Computed values

vitreous Nb2O5, one Kr atom, at one cell's bottleneck, in a ring of 5 Nb and 5 O atoms, centred 1.97 Å from the nearest atom of the undisturbed glass, closest contact Kr to O 2.53 Å by r²SCAN on r²SCAN+rVV10 geometries (remark: not checked against measurements; a learned potential made the glass; bonds of the glass change; one of the path's saddles is unconfirmed, so the barrier may be too low) -> overall permeation barrier along the optimal minimum-energy path (MEP) through the glass, referenced to the isolated gas species 4.16 eV, migration barrier from the lowest-energy site to the highest saddle point on the most favorable path through the glass 3.48 eV
IrSi (Pnma), Pd_i by r2SCAN (remark: not checked against measurements; it pushes an atom of Ir off its site) -> Pd defect formation energy (reference: elemental bulk Pd) 1.83 eV
Si-substituted cubic BN (F-43m) ([Si] = 2.7×10²¹ cm⁻³, 3.12% of N sites), regular array of uncharged dopant atoms, r2SCAN-optimized cell of the undoped host, site point group 3m, spin-orbit effects omitted by r2SCAN (remark: not checked against measurements; another form is close in energy, and other methods may prefer it) -> energy shift on doping of the lowest component of the split valence band maximum in the majority-spin channel -0.490 eV, share of the majority-spin VBM spectral weight carried by the lowest split level 21 %, doping-induced shift of the second-lowest level of the split valence band edge (majority spin) -0.427 eV, spectral weight of the second-lowest VBM-derived level (majority spin) 48 %, ΔE of the third-lowest VBM-derived level on doping, majority spin 1.372 eV, percentage spectral weight of the third-lowest split VBM level, majority-spin channel 11 %
Pd on Ta's site in amorphous Ru37Ta37N26, mean over sites by PBEsol on r²SCAN geometries (remark: not checked against measurements; a learned potential made the glass; only 2 sites gave a value) -> substitution energy relative to bulk Pd and bulk Ta 2.04 eV
GaP, Se_P, Δμ_i = 0 for all elements, relative to the elemental phases by r²SCAN with HSE06 band edges (remark: not checked against measurements) -> formation energy (E_F = E_g/2) 0.17 eV, preferred defect charge q with the electron chemical potential at mid-gap 1 e
conversion of [Ce(C10H12N2O8)(H2O)2]⁻ into [Ce(C10H12N2O8)(OH)]²⁻ + H2O + H⁺ in aqueous solution, ligand, in any protonation state: ethylenediaminetetraacetate by r²SCAN-D4/SMD//B3LYP-D4 with no outer waters and a literature proton hydration energy (remark: the same calculation in ωB97M-V/SMD missed its lab check; the method's mean absolute error on like measurements is 4.0 log units; Ce's f orbital was held fixed, which can move it by several kJ/mol) -> pK_a at 25 °C 12.9
Nb (Im-3m), substrate-free layer, 1.17 nm thick, parallel to the (110) plane, 5 layers of atoms, upper face decorated with ordered hydrogen adatoms (6.4 nm⁻²), J ∥ [001], T = 300 K by r2SCAN (remark: not checked against measurements) -> ballistic conductance divided by width (G_b/W) 22.5 G₀/nm, ballistic electrical conductance divided by cross-section area 1.49 ×10¹⁵ S/m², ballistic conductance per unit area normalised by its bulk value 0.779, conductivity ratio σ/σ_bulk assuming equal, constant relaxation times 0.681, ballistic conductance normalised by that of the bare film for the same transport direction 0.902
the reaction MoCp(CO)2(NO)* → Mo(cyclo[CCHCHCHCH])(CO)2(NO)* + H* on Mo(110) precovered with 6.8 O per nm², 1.75 nm² cell by optB88-vdW//rev-vdW-DF2 (remark: the same calculation in rev-vdW-DF2 missed its lab check on clean surfaces' barriers; the barrier may be too high, as the path starts above the reactants' lowest state) -> transition-state energy relative to the gas-phase reactant -3.37 eV, change in transition-state energy from the clean surface, with both energies relative to the gas 0.55 eV
initially adsorbate-free p(2×2) asymmetric-dimer Si(100) slab with F added at an areal density of 13.5 nm⁻², one impact of a neutral 25 eV Ne atom, projectile launched perpendicular to the surface, aimed to miss fluorine at height 1.0 Å by 0.72 Å and silicon at depth 0.2 Å by 1.81 Å, 0 K substrate, negative depths lie above the highest host atom by r²SCAN molecular dynamics (remark: one trajectory, not a mean) -> projectile depth after 0.8 fs -3.70 Å, projectile depth after 5 fs -3.05 Å, projectile depth after 9.3 fs -2.40 Å, projectile depth after 13.2 fs -1.90 Å, projectile depth after 14.4 fs -1.78 Å, projectile depth after 20.9 fs -1.36 Å
amorphous Ga2O3, O atom (bonded to 3 Ga; 3.70 Å from the defect) at interstitial H (charge -1; as a hydroxyl; nearest metals Ga at 2.4 Å, Ga at 2.4 Å, Ga at 2.9 Å, Ga at 3.3 Å and Ga at 3.4 Å) by r2SCAN (remark: not checked against measurements; a learned potential made the glass; metals trap two of the electrons; includes a lasting rearrangement of the glass; without the cell's charged background, about 0.2 eV higher per unit of positive charge; with the core hole its sign may differ) -> O 1s XPS binding energy shift (initial-state approximation) referenced to the mean of all O sites in the defect-free film 0.26 eV, initial-state contribution to the O 1s binding energy shift, referenced to the same atom with no defect present 0.26 eV
cleavage of the Sn–O bond by H3PO4 in water for the Sn(OH)F2-OSn(OH)3 cluster model of SnO2, 3 additional explicit waters, etchant concentration 1 mol/L, via initial coordination of the entering group to the metal by ωB97M-V/SMD//B3LYP-D4 (remark: this method missed its lab check; no saddle was found, so a constrained structure stands in for it; includes the metal's uptake of water; the metal may hold too few waters; forms with a further bridge, which can be much lower, were left out) -> electronic energy of the tin–oxygen bond cleavage transition state (TS2) referenced to the infinitely separated reactants -195.4 kJ/mol
amorphous InGaZnO_x (In/Ga/Zn molar ratio 2/1/3), Zn atom (bonded to 4 O at 1.94 to 2.02 Å), quenched, defect-free, sample ID 5 by r²SCAN with semicore states (remark: such values missed their lab check; a learned potential made the glass) -> ⁶⁷Zn quadrupolar coupling constant C_Q -20.1 MHz
reaction Al(C2H5)3* → Al(C2H5)2* + C2H5* on Al/Sc-terminated Al3Sc(111) precovered with 3.4 N(CH3)2 per nm², surface cell area 1.16 nm² by harmonic transition-state theory on optB88-vdW//rev-vdW-DF2 (remark: the same calculation in rev-vdW-DF2 missed its lab check on clean surfaces' barriers; the layer rearranges into a higher form than its reference, and a lower one may exist; may be too fast, as any rise to the separated fragments isn't counted) -> log₁₀ of the forward rate constant k_f (s⁻¹) at 200 °C 0.3, log₁₀ of the forward rate constant k_f (s⁻¹) at 300 °C 1.9, log₁₀ of the forward rate constant k_f (s⁻¹) at 400 °C 3.1
the reaction SiH2I2* → SiH2I* + I* on Si-terminated tetragonal MoSi2(112) precovered with 3.6 (Cp) per nm², 1.65 nm² cell by harmonic transition-state theory on RPBE//rev-vdW-DF2 (remark: the layer rearranges into a higher form than its reference, and a lower one may exist; the search may have missed a lower arrangement of the layer) -> log10 of the reverse rate constant in s⁻¹ at 300 °C, per site at unit coverages 6.2, log10 of the reactive sticking coefficient at 300 °C, neglecting site blocking by the layer -24.5
the gas-phase dissociative ionization e⁻ + WCp2H2 → WCpH2 + Cp⁺ + 2 e⁻ by CCSD(T)//ωB97X-D3(BJ) (remark: not checked against measurements; a large triples correction; a ground state's spin is unsure) -> minimum energy thermochemically required for the reaction at 0 K 14.08 eV
alpha-Al2O3 (R-3c), Hf on Al's site next to Mg on Al's site, charge +1, spin 1/2, about C1 symmetry, nucleus: O with 3 Al at 1.86 to 1.95 Å and 1 Mg at 2.10 Å, 2.71 Å from the atom with the most spin by r²SCAN on HSE06 geometries -> ¹⁷O quadrupolar coupling constant C_Q 2.86 MHz, ∫(ρ↑ − ρ↓) dV over the atom's Voronoi cell 0.028 electrons
BN (F-43m), Gd on B's site, with the pure elements as reservoirs by r²SCAN with HSE06 band edges (remark: not converged with the cell's size; the guest's 4f shell is frozen; not checked against measurements) -> formation energy (E_F = E_g/2) 10.85 eV, preferred defect charge q with the electron chemical potential at mid-gap 0.00 e
m-phase HfO2(001) on an amorphous SiO2 layer, O atom (bonded to 2 Si at 1.67 to 1.71 Å and 1 Hf at 2.79 Å; 5.0 Å from the defect's centre; 1.1 Å into the amorphous SiO2 from the interface) at an O vacancy (charge +2; 2.5 Å into the monoclinic HfO2 from the interface) in a stack by HSE06 ΔSCF (remark: atoms' shifts narrowly missed their lab check; one small model of the interface) -> E_B(O 1s, with defect) − E_B(O 1s, same atom without defect) 0.91 eV
H interstitial in 1:1:1 (In:Ga:Mg) amorphous In-Ga-Mg oxide, 154-atom supercell, sample 1 by HSE06 (remark: a learned potential made the glass; the activation energy is too high, to judge by measurements on In-Ga-Zn oxides; corrected for the glass's own relaxation) -> effective long-range hopping barrier with the deepest site as energy zero, charge +1 1.54 eV
amorphous indium gallium oxide with an atomic In:Ga ratio of 3:1, O atom (bonded to 3 In and 1 Ga; 3.51 Å from the defect) at an O vacancy holding one H (charge +1; as H on metal; the missing O was bonded to 3 In; nearest metals In at 2.2 Å, In at 2.5 Å, In at 2.6 Å, In at 2.8 Å and Ga at 3.0 Å) by r2SCAN (remark: not checked against measurements; a learned potential made the glass; without the cell's charged background, about 0.2 eV higher per unit of positive charge; with the core hole its sign may differ) -> O 1s XPS binding energy shift (initial-state approximation) referenced to the mean of all O sites in the defect-free film -0.12 eV, initial-state contribution to the O 1s binding energy shift, referenced to the same atom with no defect present -0.01 eV
InN, F_N, charge state +2 by PBEsol (partly with r²SCAN force constants) + T-matrix (remark: not checked against measurements; the defect's scattering is probably a little low; a charged defect's resonance can depend on the cell's size; the host's gap nearly or wholly closes in this functional) -> lowest resonance frequency of phonon scattering from scattering phase shifts, sharp and broad resonances alike 2.2 THz
the gas-phase silylation SiH2I2 + SiHCl3 → SiHI2SiCl3 + H2 by CCSD(T)//ωB97X-D3(BJ) (remark: not checked against measurements; its basis overbinds saddles with such heavy atoms, so the barrier is probably too low) -> activation enthalpy at 298 K relative to the separated reactants on the singlet surface 280.5 kJ/mol
borosilicate glass with a 4:15 molar ratio of boron to silicon (model composition Si30B8O72), reaction B-O + H2 → B-H + H-O of one molecule with one B-O bond, one site picked for a low-lying product, d(B–O) = 1.38 Å, ∠B–O–B = 130°, attacked B bound to 3 O, leaving O to 2 B by r²SCAN on r²SCAN+rVV10 geometries (remark: not checked against measurements; the glass is a bond-switching model) -> pre-reactive complex energy relative to the separated reactants (free molecule and empty glass) -0.03 eV
zinc-doped InAlP2 (P-4m2) containing 3.4×10²⁰ cm⁻³ of substitutional Zn_Al (3.12% of that sublattice), ordered alloy supercell, periodic charge-neutral doping, pristine r2SCAN lattice constants by r2SCAN (remark: not checked against measurements) -> average linear lattice expansion if the cell were free to relax -0.005 %, relative change in lattice parameter c on relaxing the cell 0.097 %, relative change in lattice parameter perpendicular to c at zero stress -0.055 %, doping-induced linear strain coefficient β (ε = βN) -0.14 Å³, calculated lattice-strain component of ΔE_g upon doping -0.005 eV